Calculations on a freestanding HfO₂ membrane with (1̄11) faces and 5 cation layers, derived from the monoclinic P21/c polymorph (adsorbate density 1 H₂O/44 Å² on each face) with r2SCAN+rVV10 (remark: not checked against measurements) yield a surface stress σs parallel to the 6.69 Å side of the cell (+ tensile, − compressive) of 3.27 N/m, a surface stress f⊥ (perpendicular to the 6.69 Å cell edge, positive for tension) of 2.77 N/m and a magnitude of the shear component of the surface stress along the 6.69 Å axis of 0.59 N/m.